r²SCAN+rVV10 gives the etch step *Y + *OH + HCl(g) → *Y-Cl + H2O(g) (HCl turning OH into H2O; once the site has reacted with 1 HCl) on bare bixbyite Y2O3(111) (1.94 nm² cell) a newly formed Y–Cl bond distance in the product state of 2.80 Å.